Calculated properties

Crystal  Case  Method  Remark  Core-level Hf 4f7/2 binding energy (from the vacuum level of the adsorbate-free surface, calibrated to one measured line) [eV]
hydroxylated monoclinic HfO2(001) surface (7.6 bridging OH/nm²)  surface Hf atom (bonded to 6 O, and to O of the adsorbate; 1.2 Å below the adsorbate-free surface's top heavy atom) beside intact adsorbed N2O, surface coverage 0.95 nm⁻²  PBEsol ΔSCF on r²SCAN+rVV10 geometries  its lab check passed, but had no case like this; its calibration, in a metal, may not carry over; less sure for a transition metal in a compound  21.09